Simulation summary

## Ce2CI2 [R-3m]
r2SCAN+rVV10 results
modulus of the Ce atomic spin moment with SO coupling: 0.78 μ_B
modulus of the C atomic spin moment with SO coupling: 0.18 μ_B
net spin moment μS from a spin-orbit calculation: 1.86 μB per formula unit

## Sc3P [Pnma]
DFT (r2SCAN) results
shear modulus μ: 51.4 GPa
Young's modulus E: 126 GPa
Poisson's ratio ν: 0.23
theoretical density: 3.34 g/cm^3
bulk modulus of elasticity: 76.2 GPa
universal elastic anisotropy index: 0.57

## ordered AuTe0.5Se0.5 [Cm]
r2SCAN+rVV10 results
worst-axis ρ0λ: 146 ×10⁻¹⁶ Ω m²

## Cs2MnSiSe4 [Fddd]
r2SCAN+rVV10 results
magnetization M: 0.00 Bohr magnetons per atom

## Na2TlAsS4 [Pmn2_1]
r2SCAN+rVV10 results
Tl 6s electron count per atom (filled states): 1.9
Tl 6s-band center vs. VBM (occupied states): -3.93 eV
Tl 6p electron count per atom (filled states): 1.0
As 4s electron count per atom (filled states): 1.4
As 4s-band center vs. VBM (occupied states): -12.74 eV
As 4p electron count per atom (filled states): 2.7

## Rb2B4O5(OH)4·H2O [P-1]
DFT (r2SCAN) results
theoretical bandgap energy: 5.80 eV

## Rb4NaPu3O12 [C2/m]
r2SCAN+U results
Vzz at the Na nucleus: -0.186 ×10²¹ V/m²
Na quadrupolar asymmetry parameter ηQ: 0.00
magnitude of the Na quadrupole coupling constant: 0.467 MHz
highest ν_NQR(Na): 0.233 MHz

## BiPdTe [Pmn2_1]
r2SCAN+rVV10 results
volume-normalised absorption cross-section of a small spherical particle in water over 400–700 nm: 15 μm²/μm³
volume-normalised absorption cross-section of a small spherical particle in water over 700–1350 nm: 4.9 μm²/μm³

## SrCa2Al6 [P6/mmm]
DFT (r2SCAN) results
remark: metallic, and in good metals electrons carry most of the heat
Pugh's ratio B/G: 1.20
vl: 5.91 km s⁻¹
vt: 3.71 km s⁻¹
average elastic wave velocity vm: 4.08 km s⁻¹
Debye characteristic temperature: 420 K
lower limit of lattice thermal conductivity: 0.89 W/m·K

## Sr2TiRuO6 [Fm-3m]
DFT (r2SCAN) results
Pugh's ratio B/G: 1.84
vl: 7.57 km s⁻¹
vt: 4.25 km s⁻¹
average elastic wave velocity vm: 4.73 km s⁻¹
Debye characteristic temperature: 615 K
lower limit of lattice thermal conductivity: 1.7 W/m·K

## Ca2AgGe2 [C2/m]
DFT (r2SCAN) results
perceptual lightness L*: 72
colour parameter a*: -2
CIELAB b* (+ yellow, − blue): -4
chroma in the CIE L*a*b* colour space: 5

## inverse spinel NiFe2O4 [Imma]
r2SCAN+U shifted to the HSE06 gap results
n (E ∥ a, λ = 589 nm): 2.43
index of refraction along b at a wavelength of 589 nm: 2.33
real part of the refractive index for E ∥ c at 589 nm: 2.40
expt.: NiFe2O4 (trevorite, Fd-3m): refractive index = 2.3 (at 589 nm)

## NbVWRu [F-43m]
DFT (r2SCAN) results
mean atoms-in-molecules (AIM) basin volume for Nb: 13.1 Å3
mean atoms-in-molecules (AIM) basin volume for V: 10.1 Å3
mean atoms-in-molecules (AIM) basin volume for W: 18.7 Å3
mean atoms-in-molecules (AIM) basin volume for Ru: 18.4 Å3

## Ti4PdSi [P4/mcc]
DFT (r2SCAN) results
formation enthalpy: -0.49 eV per atom

## pyrochlore Pt2In2O7
r2SCAN shifted to the HSE06 gap results
zero-frequency electronic refractive index: 2.46
clamped-ion dielectric permittivity ε(∞): 6.04
real part of the complex refractive index at 589 nm: 2.56
constringence: 19
direct absorption onset at α = 1 μm⁻¹: 4.11 eV
theoretical excess of the optical onset over the energy gap: 0.28 eV

## BaWN3 [C2/m]
r2SCAN shifted to the HSE06 gap results
zero-frequency electronic refractive index: 2.75
clamped-ion dielectric permittivity ε(∞): 7.55
real part of the complex refractive index at 589 nm: 3.49
Δn(λ → ∞): 0.702
birefringence value (Δn) at λ = 589 nm: 1.393
direct absorption onset at α = 1 μm⁻¹: 2.10 eV